Task: estimate the GGA-PBE result for a (010)-oriented ordered Ge0.5Si0.5O2 surface (Cmmm, No. 65) (9.2 Å thick).
Answer: electron affinity (EA) 5.99 eV

Task: estimate the GGA-PBE result for the (10-10) surface of hexagonal Na3Sb (P63/mmc) (4.6 Å film).
Answer: electron affinity (EA) 2.41 eV
In the lab, Na3Sb (P63/mmc) shows an electron affinity of 2.1 eV.

Task: estimate the LDA result for a (110)-oriented Ca3BN3 surface (P4/mmm, No. 123) (7.6 Å thick).
Answer: electron affinity (EA) 2.44 eV

Q: What does GGA-PBEsol give for the (11-20) surface of In2PSb (R3m) (8.8 Å film)?
A: The electron affinity (EA) is 3.93 eV.

Task: estimate the r²SCAN result for a (110)-oriented vacancy-ordered double perovskite SnCs2Cl6 surface (3.7 Å thick).
Answer: electron affinity (EA) 3.61 eV

Q: What does vdW-DF-cx give for an ultrathin sheet of MoO3-II (1L nanosheet)?
A: The electron affinity (EA) is 6.74 eV.
Experiment gives MoO3 (Pnma) an electron affinity of 6.4 eV.

Q: What does PBE+D3 give for a (11-20)-oriented SnGe5 surface (P3m1, No. 156) (6.3-Å-thick slab passivated with hydrogen)?
A: The electron affinity (EA) is 3.76 eV.

Task: estimate the WC result for the (100) surface of beta-GaAlO3 (C2/m) (5.9 Å film).
Answer: electron affinity (EA) 4.16 eV

Task: estimate the GGA-PBEsol result for a (110)-oriented chalcopyrite GaAgSe2 surface (I-42d, No. 122) (6.3 Å thick).
Answer: electron affinity (EA) 4.44 eV

Task: estimate the HSE result for an ultrathin sheet of ordered SnS0.5Se1.5 (Pm, No. 6) (layer count 3) (remark: doubtful).
Answer: electron affinity (EA) 5.30 eV

Task: estimate the LDA result for a (11-20)-oriented ordered ZnSe0.5Te0.5 surface (R3m, No. 160) (6.2 Å thick).
Answer: electron affinity (EA) 3.90 eV

Q: What does HSE06@PBE give for a (110)-oriented PtNa2H6 surface (Fm-3m, No. 225) (10.2 Å thick)?
A: The electron affinity (EA) is 2.27 eV.

Q: What does HSE give for a (11-20)-oriented ordered PbSe0.5Te0.5 surface (R-3m, No. 166) (8.9 Å thick)?
A: The electron affinity (EA) is 3.61 eV.

Q: What does optB88-vdW give for a sheet of MoSSe (P-3m1) (2 layers)?
A: The electron affinity (EA) is 4.78 eV.

Task: estimate the WC result for the (11-20) surface of Ga5PAs4 (R3m) (6.0 Å film).
Answer: electron affinity (EA) 4.79 eV

Task: estimate the LDA result for the (010) surface of In2AlPAs2 (Cm) (4.2 Å film).
Answer: electron affinity (EA) 3.76 eV